Computed values

| formula | symmetry | case | method | substitution energy [eV] |
|---|---|---|---|---|
| orthorhombic Ca₂SnO₄ (calcium orthostannate) | Pbam | Ba-on-Ca substitution (BaCa), 1 in 8 | PET-OMAD-S (machine-learned potential) | 1.66 |